Simulation summary

Hg3Zn3Se4Te2 (Cm, No. 8), at 1.5 gigapascals by HSE06 => calculated smallest valence-to-conduction band gap at the same k-point 0.844 eV
TiZr2S2Se4 (C2/m), +0.75% biaxial strain in the (010) plane by TM => calculated smallest valence-to-conduction band gap at the same k-point 0.303 eV
Na3YP2O8 (C2/m) by M08-SO => calculated smallest valence-to-conduction band gap at the same k-point 9.412 eV
glaserite-type K3YV2O8, using the K3ScV2O8 cell parameters by DSH => calculated smallest valence-to-conduction band gap at the same k-point 7.351 eV